Simulation summary

Cd3ZnCl8, freestanding sheet | AM05 | IP: 7.69 eV
HfPtSi [F-43m, #216] | PBE | effective mass of electrons: 1.03 m₀